{"compound": "theta-alumina", "space_group": "C2/m, monoclinic", "system": "missing Al atom (VAl), charge +1, spin 1, on the Al site with 4 O at a mean 1.77 Å, about C1 symmetry, nucleus: O with 3 Al at 1.76 to 1.84 Å, 7.72 Å from the atom with the most spin", "method": "DD-PBE0 on HSE06 geometries", "remark": "the state is in doubt", "isotropic hyperfine parameter a for ¹⁷O [MHz]": -2.88, "¹⁷O dipolar hyperfine coupling T (A∥ = a_iso + 2T) [MHz]": -1.80, "¹⁷O NQCC [MHz]": 4.17, "N↑ − N↓ in the atom's Voronoi cell [electrons]": 0.017}
{"compound": "second transition state in the aqueous cleavage of the Si-Si bond of Si(SiH3)(SnH3)(OH)-SiH3 (a cluster model of SiGeSn) by OH⁻", "system": "3 further explicit waters, etchant at 1 mol/L, associative path; at this point: Si-Si breaks", "method": "B3LYP-D4/C-PCM", "Si–Si(leaving group) distance [Å]": 3.041, "abs(ν_imag) [1/cm]": 61}
{"compound": "clean anatase TiO2(101) surface", "system": "surface Ti atom (bonded to 5 O, and to O of the adsorbate; 0.6 Å below the adsorbate-free surface's top heavy atom) beside intact adsorbed MoO2Cl2, coverage = 0.86/nm2", "method": "r²SCAN on r²SCAN+rVV10 geometries", "remark": "partly dissociated, with a bond stretched by over 18%", "ground-state partial charge on Ti from Bader analysis [e]": 2.31, "Q_Bader of Ti (final state, incl. core-hole charge) [e]": 2.11}
{"compound": "elementary step MoOF4* + H* → MoOF3* + HF* on Mo(110)", "method": "r²SCAN+rVV10//rev-vdW-DF2", "remark": "this method puts whole depositions too far uphill", "ΔE_rxn (species adsorbed separately) [eV]": 1.31}
{"compound": "aluminum in place of an tantalum atom in amorphous Ta75Si25", "system": "avg. over sites", "method": "r2SCAN", "remark": "not checked against measurements; a learned potential made the glass", "substitution energy relative to bulk Al and bulk Ta [eV]": -0.06}
{"compound": "HCHO* → CH2* + O* on the Sc/Si-terminated ScSi(010) surface (lattice constants c < a < b)", "method": "harmonic transition-state theory on rev-vdW-DF2", "remark": "this method missed its lab check on barriers", "log10 k_fwd (s⁻¹) at 200 °C": 1.2, "log10 k_fwd (s⁻¹) at 300 °C": 3.3, "log10 k_fwd (s⁻¹) at 400 °C": 4.8, "log10 of the reaction probability per incident gas molecule at 300 °C": 0.0}
{"compound": "H diffusion into the Si-terminated NiSi2(111) surface", "system": "the most weakly bound atom of an adsorbed layer of 9.8 H atoms/nm² (5 per cell), with the others left on the surface, from its most stable site up to 2.58 Å deep to that 2.58 to 5.16 Å deep, no tunneling", "method": "rev-vdW-DF2 + harmonic transition-state theory", "remark": "not checked against measurements", "decimal logarithm of the rate constant k in reciprocal seconds at 200 °C": 8.0, "decimal logarithm of the rate constant k in reciprocal seconds at 300 °C": 8.9, "decimal logarithm of the rate constant k in reciprocal seconds at 400 °C": 9.5}
{"compound": "SiH-Si bond cleavage on model Si(100) (under the dimer of a Si9 cage, H caps, etchant: HF2⁻, solvent: water)", "system": "3 additional explicit water molecules, 1 M etchant, direct pathway without adduct formation", "method": "ωB97M-V/C-PCM//B3LYP-D4", "remark": "this method missed its lab check; the change with temperature is unreliable; a lower path may exist", "decadic logarithm of the Eyring–Polanyi rate per bond in s⁻¹ at 80 °C with etchant at 1 mol dm⁻³": -5.6}
{"compound": "transition state for diffusion of P into the Al-terminated γ-TiAl(110) surface", "system": "indices of the four-atom cell, 1.5 P atoms/nm², between its most stable site up to 2.15 Å deep and that 2.15 to 5 Å deep", "method": "rev-vdW-DF2", "remark": "a whole plane shifted sideways, so it may depend on the slab's size", "P height above the topmost atoms of the clean surface [Å]": -4.73, "P–Al nearest-neighbour distance [Å]": 2.12, "P–Ti nearest-neighbour distance [Å]": 2.20, "P Bader charge [e]": -2.14}
{"compound": "pristine ruthenium (0001) surface", "system": "one impact of a neutral 35 eV Ar atom, normal incidence, aimed 0.1 Å from the center of the widest gap in the top layer, impact parameters 1.46 and 1.58 Å to two top-layer Ru atoms, slab temperature 0 K, depth measured from the topmost host atom (negative above it)", "method": "r²SCAN molecular dynamics", "remark": "one trajectory, not a mean", "projectile–nearest-atom separation at 41 fs [Å]": 1.82, "projectile–nearest-atom separation at 107.2 fs [Å]": 2.76, "projectile–nearest-atom separation at 129.7 fs [Å]": 3.09, "projectile–nearest-atom separation at 150.2 fs [Å]": 3.54, "projectile–nearest-atom separation at 189.5 fs [Å]": 4.43}
{"compound": "amorphous HfO2 film with Ti3AlC(001) top and bottom electrodes", "system": "mean line of the regular Hf atoms 3 to 5.5 Å from the metal in the amorphous HfO2 in a stack", "method": "PBEsol on r²SCAN geometries", "remark": "one small model of the interface; the frozen core made Hf's shifts 21% too large in test molecules", "standard deviation of the initial-state Hf 4f core-level shift across atoms [eV]": 0.31}
{"compound": "substitutional Cl on the O site in amorphous Ga-Zn-O (Ga:Zn = 1:5)", "system": "O site, first coordination shell in the undefected structure: 2 Ga (1.80, 1.82 Å) + 1 Zn (1.96 Å)", "method": "HISS", "remark": "a learned potential made the glass; not checked against measurements; one site in one model", "energy of reaction of ½Cl2 with the oxygen vacancy of charge 0 to give a filled site of charge +1 (Fermi level at the bottom of the conduction band, negative if energetically favourable) [eV]": -0.26, "energy of reaction of ½Cl2 with the oxygen vacancy of charge +2 to give a filled site of charge +1 (Fermi level at the bottom of the conduction band, negative if energetically favourable) [eV]": -2.76}